{"formula": "Ag2BeSiSe4", "sg": "I-4, #82", "xc": "r²SCAN with HSE06 band edges", "p-type pinning energy E_pin(p) − E_VBM [eV]": 0.03, "n-type pinning energy below the conduction band minimum [eV]": 1.17}
{"formula": "ordered Ga0.2Al0.8P", "sg": "Imm2, #44", "xc": "r²SCAN with HSE06 band edges", "p-type pinning energy E_pin(p) − E_VBM [eV]": -0.15, "n-type pinning energy below the conduction band minimum [eV]": -0.71}
{"formula": "SrZn2As2", "sg": "P-3m1, #164", "xc": "r²SCAN with HSE06 band edges", "p-type pinning energy E_pin(p) − E_VBM [eV]": -0.94, "n-type pinning energy below the conduction band minimum [eV]": 0.01}
{"formula": "Li2PdO2", "sg": "Immm, #71", "xc": "r²SCAN with HSE06 band edges", "remark": "only lower bounds", "p-type pinning energy E_pin(p) − E_VBM [eV]": -0.38, "n-type pinning energy below the conduction band minimum [eV]": 1.24}
{"formula": "ordered Mg0.5Cd0.5Te", "sg": "P-4m2, #115", "xc": "r²SCAN+rVV10 with HSE06 band edges", "p-type pinning energy E_pin(p) − E_VBM [eV]": 0.11, "n-type pinning energy below the conduction band minimum [eV]": 0.02}
{"formula": "HoAl3(BO3)4", "sg": "R32", "xc": "r²SCAN with HSE06 band edges", "remark": "only lower bounds", "p-type pinning energy E_pin(p) − E_VBM [eV]": 1.18, "n-type pinning energy below the conduction band minimum [eV]": 1.93}
{"formula": "Cs2NaErCl6", "sg": "Fm-3m, #225", "xc": "r²SCAN+rVV10 with HSE06 band edges", "remark": "only lower bounds", "p-type pinning energy E_pin(p) − E_VBM [eV]": 0.46, "n-type pinning energy below the conduction band minimum [eV]": 0.76}
{"formula": "Ba2CaF6", "sg": "Immm, #71", "xc": "r²SCAN with HSE06 band edges", "remark": "only lower bounds", "p-type pinning energy E_pin(p) − E_VBM [eV]": 0.66, "n-type pinning energy below the conduction band minimum [eV]": 0.58}
{"formula": "strontium magnesium molybdenum oxide", "sg": "I4/m, #87", "xc": "r²SCAN with HSE06 band edges", "remark": "only lower bounds", "p-type pinning energy E_pin(p) − E_VBM [eV]": 1.76, "n-type pinning energy below the conduction band minimum [eV]": -0.82}
{"formula": "zirconium trisulphide", "sg": "Cmcm, #63", "xc": "r²SCAN+rVV10 with HSE06 band edges", "p-type pinning energy E_pin(p) − E_VBM [eV]": -0.37, "n-type pinning energy below the conduction band minimum [eV]": -0.60}
{"formula": "ordered AgIn0.5Al0.5Te2", "sg": "I-4, #82", "xc": "r²SCAN+rVV10 with HSE06 band edges", "p-type pinning energy E_pin(p) − E_VBM [eV]": -0.05, "n-type pinning energy below the conduction band minimum [eV]": 0.59}
{"formula": "beta-triboron silicide", "xc": "r²SCAN with HSE06 band edges", "p-type pinning energy E_pin(p) − E_VBM [eV]": -0.18, "n-type pinning energy below the conduction band minimum [eV]": -0.41}
{"formula": "tetragonal plumbous oxide", "xc": "r²SCAN+rVV10 with HSE06 band edges", "p-type pinning energy E_pin(p) − E_VBM [eV]": 0.04, "n-type pinning energy below the conduction band minimum [eV]": -0.58}
{"formula": "CaCdSn2Se4", "sg": "P2/m, #10", "xc": "r²SCAN+rVV10 with HSE06 band edges", "p-type pinning energy E_pin(p) − E_VBM [eV]": -0.37, "n-type pinning energy below the conduction band minimum [eV]": 0.10}
{"formula": "HgZn2Te3", "sg": "Cc, #9", "xc": "r²SCAN+rVV10 with HSE06 band edges", "p-type pinning energy E_pin(p) − E_VBM [eV]": -0.45, "n-type pinning energy below the conduction band minimum [eV]": 0.33}
{"formula": "Li8TaNb7O24", "sg": "R3", "xc": "r²SCAN with HSE06 band edges", "remark": "only lower bounds", "p-type pinning energy E_pin(p) − E_VBM [eV]": 2.21, "n-type pinning energy below the conduction band minimum [eV]": 0.49}
{"formula": "Cu2MoO4", "sg": "Fddd, #70", "xc": "r²SCAN with HSE06 band edges", "p-type pinning energy E_pin(p) − E_VBM [eV]": -0.06, "n-type pinning energy below the conduction band minimum [eV]": 1.25}
{"formula": "Ag2ZnSiS4", "sg": "Pmn21", "xc": "r²SCAN with HSE06 band edges", "p-type pinning energy E_pin(p) − E_VBM [eV]": 0.02, "n-type pinning energy below the conduction band minimum [eV]": 1.31}
{"formula": "cubic yttrium sesquioxide", "xc": "r²SCAN with HSE06 band edges", "remark": "only lower bounds", "p-type pinning energy E_pin(p) − E_VBM [eV]": 0.64, "n-type pinning energy below the conduction band minimum [eV]": 0.02}
{"formula": "ordered BeTe0.6Se0.4", "sg": "I-4m2, #119", "xc": "r²SCAN with HSE06 band edges", "p-type pinning energy E_pin(p) − E_VBM [eV]": -0.84, "n-type pinning energy below the conduction band minimum [eV]": 0.55}
{"formula": "SrSi6N8", "sg": "Imm2, #44", "xc": "r²SCAN with HSE06 band edges", "remark": "only lower bounds", "p-type pinning energy E_pin(p) − E_VBM [eV]": 0.88, "n-type pinning energy below the conduction band minimum [eV]": 0.15}
{"formula": "MgGeTeO6", "sg": "P-31c, #163", "xc": "r²SCAN with HSE06 band edges", "remark": "only lower bounds", "p-type pinning energy E_pin(p) − E_VBM [eV]": 1.79, "n-type pinning energy below the conduction band minimum [eV]": 0.86}
{"formula": "PbAs2O6", "sg": "P-31m, #162", "xc": "r²SCAN with HSE06 band edges", "p-type pinning energy E_pin(p) − E_VBM [eV]": 0.61, "n-type pinning energy below the conduction band minimum [eV]": 1.03}
{"formula": "alumotantite (aluminum orthotantalate)", "xc": "r²SCAN with HSE06 band edges", "remark": "only lower bounds", "p-type pinning energy E_pin(p) − E_VBM [eV]": 1.65, "n-type pinning energy below the conduction band minimum [eV]": 0.23}
{"formula": "ordered Mg0.5Zn0.5Se", "sg": "P-4m2, #115", "xc": "r²SCAN+rVV10 with HSE06 band edges", "p-type pinning energy E_pin(p) − E_VBM [eV]": 0.03, "n-type pinning energy below the conduction band minimum [eV]": -0.11}
{"formula": "Cs4Mg3H10", "sg": "Cmce, #64", "xc": "r²SCAN with HSE06 band edges", "p-type pinning energy E_pin(p) − E_VBM [eV]": 2.13, "n-type pinning energy below the conduction band minimum [eV]": 0.19}
{"formula": "ordered CdTe0.25Se0.75", "sg": "Pmm2, #25", "xc": "r²SCAN+rVV10 with HSE06 band edges", "p-type pinning energy E_pin(p) − E_VBM [eV]": -0.19, "n-type pinning energy below the conduction band minimum [eV]": -0.76}
{"formula": "Cd5TeS4", "sg": "I-4m2", "xc": "r²SCAN+rVV10 with HSE06 band edges", "p-type pinning energy E_pin(p) − E_VBM [eV]": -0.24, "n-type pinning energy below the conduction band minimum [eV]": -0.56}
{"formula": "MoTeO6", "sg": "R-3, #148", "xc": "r²SCAN with HSE06 band edges", "remark": "only lower bounds", "p-type pinning energy E_pin(p) − E_VBM [eV]": 1.95, "n-type pinning energy below the conduction band minimum [eV]": 0.34}
{"formula": "lanthanum metaborate", "sg": "C2/c, #15", "xc": "r²SCAN with HSE06 band edges", "remark": "only lower bounds", "p-type pinning energy E_pin(p) − E_VBM [eV]": 1.30, "n-type pinning energy below the conduction band minimum [eV]": 2.34}
{"formula": "HgGa4Sb4Te", "sg": "R3m, #160", "xc": "r²SCAN+rVV10 with HSE06 band edges", "p-type pinning energy E_pin(p) − E_VBM [eV]": 0.22, "n-type pinning energy below the conduction band minimum [eV]": -0.01}
{"formula": "CuSbS3", "sg": "R-3", "xc": "r²SCAN+rVV10 with HSE06 band edges", "remark": "only lower bounds", "p-type pinning energy E_pin(p) − E_VBM [eV]": 0.39, "n-type pinning energy below the conduction band minimum [eV]": -0.61}